Calculated properties

BiTeI (space group P3m1), (01-13) surface
functional: r2SCAN+rVV10
remark: may be polar
specific surface energy: 0.32 J/m²

rhombohedral Co$_3$Ru$_4$ (space group R$\bar{3}$m, no. 166), (0001) surface plane
functional: r2SCAN
specific surface energy: 2.47 J/m²

hexagonal Sc$_2$NbB$_6$ (space group P6/mmm, no. 191), (10$\bar{1}$0) surface plane
functional: r2SCAN
specific surface energy: 3.22 J/m²

rhombohedral Bi$_2$AsTe (space group R$\bar{3}$m, no. 166), (10$\bar{1}$7) surface plane
functional: r2SCAN+rVV10
specific surface energy: 0.37 J/m²

orthorhombic Y$_{12}$Cu$_5$Sb (space group Immm, no. 71), (101) surface plane
functional: r2SCAN
specific surface energy: 1.02 J/m²

triclinic Ag$_8$Hg$_{16}$In$_7$ZrSe$_{32}$ (space group P1, no. 1), (010) surface plane
functional: r2SCAN+rVV10
specific surface energy: 0.35 J/m²

Nb5Si2As (space group I4/mcm), (102) surface
functional: r2SCAN
specific surface energy: 2.21 J/m²

orthorhombic Ca$_3$Zr$_2$O$_7$ (space group Cmcm, no. 63), (001) surface plane
functional: r2SCAN
remark: may be polar
specific surface energy: 2.92 J/m²

triclinic KCd$_4$Ga$_5$S$_{12}$ (space group P1, no. 1), (001) surface plane
functional: r2SCAN+rVV10
specific surface energy: 0.56 J/m²

hexagonal Rb$_3$Mo$_2$Cl$_9$ (space group P6$_3$/mmc, no. 194), (10$\bar{1}$0) surface plane
functional: r2SCAN+U+rVV10
specific surface energy: 0.17 J/m²

monoclinic YSb$_{15}$Br$_{48}$ (space group Cm, no. 8), (100) surface plane
functional: r2SCAN+rVV10
specific surface energy: 0.19 J/m²

Mg4ZnO5 (space group I4/m), (310) surface
functional: r2SCAN
specific surface energy: 1.04 J/m²

orthorhombic PtGe$_2$ (space group Pnnm, no. 58), (010) surface plane
functional: RPBE
specific surface energy: 0.84 J/m²

orthorhombic CaRh$_2$O$_4$ (space group Pnma, no. 62), (001) surface plane
functional: r2SCAN
specific surface energy: 1.67 J/m²

monoclinic Rb$_3$GeSe$_3$ (space group C2/c, no. 15), (010) surface plane
functional: r2SCAN+rVV10
specific surface energy: 0.33 J/m²

orthorhombic MgSb$_2$ (space group Immm, no. 71), (001) surface plane
functional: r2SCAN+rVV10
specific surface energy: 0.48 J/m²